Computed values

beta-trisilicon tetranitride, aluminum–vacancy defect pair (Al_Si–Vac_N), charge -1, spin 1/2, on the N site with 3 Si at a mean 1.73 Å, about Cs symmetry, nucleus: Si with 3 N at 1.75 to 1.76 Å, 3.02 Å from the atom with the most spin | PBEsol on HSE06 geometries | Voronoi atomic spin population ρ 0.250 electrons
amorphous HfO2 with 6.7 OH per nm², reaction Hf(NEtMe)4 → HfC12H32N4(H)* (in which the surface's O-H bond parts, with what it took from the surface in brackets; Hf(NEtMe)4 = tetrakis(ethylmethylamido)hafnium) at a full inhibitor layer of aniline (bound by aniline + OH* → C6H6N* + H2O; 4.2 per nm²), 1.19 nm² cell | r²SCAN+rVV10 (remark: not checked against measurements; a surface atom is drawn up, over an unknown barrier; an unconfirmed saddle; one patch of a glass that a learned potential made) | saddle-point energy relative to the isolated reactants 1.23 eV | transition-state energy difference between the inhibited and uninhibited surfaces (inhibited − uninhibited, each at its best site) 2.84 eV
gaseous POBr2⁺, singlet, cation of: dibromooxophosphorus | ωB97X-D3(BJ) | harmonic frequency ω_1 (of 6 modes, lowest first) 148 cm⁻¹ | harmonic frequency ω_2 (of 6 modes, lowest first) 280 cm⁻¹ | harmonic frequency ω_3 (of 6 modes, lowest first) 287 cm⁻¹ | harmonic frequency ω_4 (of 6 modes, lowest first) 408 cm⁻¹ | harmonic frequency ω_5 (of 6 modes, lowest first) 615 cm⁻¹ | harmonic frequency ω_6 (of 6 modes, lowest first) 1411 cm⁻¹
alpha-quartz silicon(IV) oxide, nitrogen–phosphorus defect pair (N_O–P_Si), charge +1, spin 1/2, about C1 symmetry, nucleus: O with 1 P at 1.53 Å and 1 Si at 1.68 Å, 2.53 Å from the atom with the most spin | HSE06 | isotropic ¹⁷O hyperfine constant A_iso -3.41 MHz | ¹⁷O axial hyperfine parameter b with A∥ = a + 2b -7.02 MHz | eQV_zz/h at the ¹⁷O nucleus -7.22 MHz | η 0.11 | Voronoi atomic spin population ρ 0.035 electrons | s-orbital spin population in the atom's PAW sphere 0.001 electrons
a-InZnO (In:Zn = 1:1), O atom (neighbours In at 2.06 Å (which has 5 O), In at 2.14 Å (5 O), In at 2.19 Å (6 O); 3.16 Å from the defect) at an O vacancy (charge 0; the missing O was bonded to 3 In and 1 Zn; nearest metals In at 2.0 Å, In at 2.4 Å, Zn at 2.6 Å, In at 2.8 Å and Zn at 3.4 Å), 1 eV broadening, energy scale calibrated to ZnO's measured peak | r²SCAN with a full core hole (remark: not checked against measurements; a learned potential made the glass) | absolute height of the 1st of 2 peaks in the oxygen K-edge absorption spectrum 0.91 Mb | oxygen K-edge photoabsorption cross section at peak 2 of 2 0.78 Mb
gas-phase reaction Bi(OtBu)3 + H2O → Bi(OH)(OtBu)2 + tBuOH | ωB97M(2)//PBE0-D3(BJ) (remark: not checked against measurements) | heat of reaction at 298 K (ΔH, negative if exothermic) 4.4 kJ/mol
(111) superlattice composed of the perovskites SrTiO3 and SrSnO3, 3 and 1 cation planes in turn, stress-free, space group C2/m | r²SCAN+rVV10 (remark: not checked against measurements) | effective coordination number of Ti 6 | maximum Ti displacement from the ideal position 0.02 angstrom | avg. bond distance for Sn 2.034 angstrom | length of the shortest bond to any tin atom 2.031 angstrom | effective coordination number of Sn 6 | maximum Sn displacement from the ideal position 0.00 angstrom
otherwise hydrogen-covered silicon (001)-(2×1) surface, reaction Si2H6(g) → SiH3* + SiH3* (dissociative adsorption; SiH3 goes to the Si atom and SiH3 to the Sn atom) at the two atoms of one dimer (bare Si and bare Sn), 2.36 nm² cell | RPBE//r²SCAN+rVV10 (remark: r2SCAN+rVV10 missed its lab check on barriers; one fragment hasn't reached its own site) | activation barrier from the adsorbed state 0.61 eV | energy of the transition state above the separated reactants 0.77 eV | energetic span of the reaction path (largest rise from any state to a later one) 0.77 eV